Computed values

According to r2SCAN, hexagonal Cd3 Cs1 K2 P3 [#189] has a volumetric mass density of 3.95 g/cm^3, a signed distance to the hull of all other phases (positive above) of 30 meV/atom and an atomisation energy per atom of 2.20 eV per atom.
According to r2SCAN, BeF2 [P6322] has a volumetric mass density of 1.93 g/cm^3 and an atomisation energy per atom of 5.34 eV per atom. When BeF2 (amorphous) is measured, the density is 1.986 g/cm³ (298 K). When BeF2 (phase not stated) is measured, the cohesive energy is 1502 kJ/mol, or 5.189 eV per atom (atomization energy of the solid, per formula unit).
According to r2SCAN, tetragonal Mg3 N9 Ti4 V2 [#88] has a volumetric mass density of 4.79 g/cm^3, a signed distance to the hull of all other phases (positive above) of 17 meV/atom, an atomisation energy per atom of 5.79 eV per atom and a DOS at the Fermi level of 0.15 per eV per atom.
According to PBEsol, TcNi6Ga [P4/mmm] has a volumetric mass density of 9.71 g/cm^3 and a DOS at the Fermi level of 1.10 per eV per atom.
At the r2SCAN level, cubic Cu1 Ir1 Mg2 [#225] shows a volumetric mass density of 8.53 g/cm^3, an atomisation energy per atom of 3.87 eV per atom and a DOS at the Fermi level of 0.33 per eV per atom.
At the r2SCAN level, trigonal Ir5 Ni1 Si4 [#164] shows a volumetric mass density of 13.65 g/cm^3, a signed distance to the hull of all other phases (positive above) of 27 meV/atom, an atomisation energy per atom of 6.53 eV per atom and a DOS at the Fermi level of 0.18 per eV per atom.
At the r²SCAN+U level, Co2SiO4 [I-42d] shows a volumetric mass density of 4.32 g/cm^3 and a signed distance to the hull of all other phases (positive above) of 9 meV/atom. In the lab, Co2SiO4 (orthorhombic, Pnma) shows a density of 4.74 g/cm³.
According to r²SCAN+D4, (S2F3)(AsF6) [P1] has a volumetric mass density of 2.96 g/cm^3.
According to r2SCAN, orthorhombic La1 Pt1 Sn1 [#36] has a volumetric mass density of 10.10 g/cm^3, an atomisation energy per atom of 5.42 eV per atom and a DOS at the Fermi level of 0.429 per eV per atom.
At the r²SCAN+U level, KLiTiF6 [P4/nmm] shows a volumetric mass density of 2.77 g/cm^3 and a signed distance to the hull of all other phases (positive above) of 10 meV/atom.
At the r²SCAN+rVV10 level, Mn2RhS4 [Imma] shows a volumetric mass density of 4.47 g/cm^3, a signed distance to the hull of all other phases (positive above) of 25 meV/atom, an atomisation energy per atom of 4.44 eV per atom and a DOS at the Fermi level of 0.20 per eV per atom.
At the r2SCAN level, hexagonal Ag1 In1 Tb1 [#194] shows a volumetric mass density of 9.01 g/cm^3 and a DOS at the Fermi level of 0.642 per eV per atom.